{"formula": "orthorhombic SmPtAl", "sg": "Pnma", "xc": "DFT (r2SCAN)", "resistivity rise at 300 K [% per K]": 0.35, "resistivity at 77 K [μΩ cm]": 10, "resistivity of 8nm wire along best of three axes at 300 K [μΩ cm]": 59, "current weighted mean free path at 300 K [nm]": 4.8, "Drude lifetime at 300 K [fs]": 8.3, "electronic thermal conductivity by Wiedemann Franz at 300 K [W/(m K)]": 14}
{"formula": "hexagonal WRh3", "sg": "P6_3/mmc", "xc": "PBEsol + spin-orbit coupling", "resistivity rise at 300 K [% per K]": 0.38, "resistivity at 77 K [μΩ cm]": 2.5, "resistivity of 8nm wire along best of three axes at 300 K [μΩ cm]": 24, "current weighted mean free path at 300 K [nm]": 6.6, "Drude lifetime at 300 K [fs]": 12, "electronic thermal conductivity by Wiedemann Franz at 300 K [W/(m K)]": 36}